Computed values

compound  space group  method  remark  result
BeCoO2  I-42d  DFT (r2SCAN)  -  E_form -2.00 eV/atom
TlNO2  Amm2  r2SCAN+rVV10  -  magnetization M 0.00 μB/atom
Y2MgMnO6  P21/c  DFT (PBE)  -  volume per atom 11.1 Å³/atom
KSbB2O6  Cc  DFT (PBE)  -  magnetization M 0.00 μB/atom
CsNiPdF5  Imma  r2SCAN+rVV10  -  G 17 GPa; tensile modulus 45 GPa
Be2Ni3Sc  P6/mmm  DFT (r2SCAN)  -  G 96.6 GPa; tensile modulus 241 GPa
mixed-valence perovskite AuCl3Cs  -  DFT (r2SCAN)  -  E_form -1.27 eV/atom
AsLaP4  P-1  hybrid DFT (HSE06)  -  computed Eg (direct) 0.98 eV
BOsW  Pnma  DFT (PBE)  -  E_form -0.04 eV/atom
CoDy3GaS7  P63  DFT (r2SCAN)  -  current spin polarization along the optimal direction 0.0 %; maximum altermagnetic splitting ΔE_max 0.00 eV; avg. altermagnetic splitting ΔE_avg 0.000 eV; altermagnetic (AM) stabilisation energy ΔE = min(E_non-AM) − min(EAM) -5.6 meV per magnetic atom
V2BAs  R-3m  DFT (PBE)  -  mass per unit volume 6.17 g/cc; formation energy ΔEcp relative to the most competing phases 328 meV atom⁻¹; atomization energy per atom 5.35 eV/atom; electronic density of states at the Fermi level N(EF) 0.86 per eV per atom
rubidium vanadium jarosite (H6O14RbS2V3)  -  r2SCAN+U  the magnetic order is undecided  maximum on-site magnetic moment 1.57 μ_B; magnetisation μ0M 0.25 T; energy of the lowest non-ferromagnetic order relative to the ferromagnetic state 0.0 meV per magnetic atom
Pb2CrTiO6  I4mm  DFT (r2SCAN)  -  volume per atom 12.9 Å³/atom
O6Ra2Sr  Immm  hybrid DFT (HSE06)  -  volume per atom 16.7 Å³/atom
As2Be4Mn2Te3  I-4m2  r2SCAN+rVV10  -  magnetization M 0.00 μB/atom
LuZr3  Pm-3m  DFT (PBE)  -  mass per unit volume 7.68 g/cc; formation energy ΔEcp relative to the most competing phases 79 meV atom⁻¹; atomization energy per atom 5.61 eV/atom; electronic density of states at the Fermi level N(EF) 1.59 per eV per atom